Calculated properties

Calculations on the surface step H$_2$* → 2 H* over Al-terminated Al$_3$Ti(110) carrying 11.4 Cl per nm² (periodic surface cell of 1.4 square nanometres) with harmonic transition-state theory on rev-vdW-DF2 (remark: this method missed its lab check on clean surfaces' barriers; the surface itself rearranges; an adsorbed state may be short-lived; the layer has a lower arrangement that the search missed; the barrier may be far too high, as the path may not begin at the reactant's lowest pose; may include a further rebuilding of the surface; a lower path may have been missed; DFT didn't follow the whole path) yield a log10 of the forward rate constant in s⁻¹ (200 °C) of 3.0, a log10 of the forward rate constant in s⁻¹ (300 °C) of 4.1 and a log10 of the forward rate constant in s⁻¹ (400 °C) of 4.9.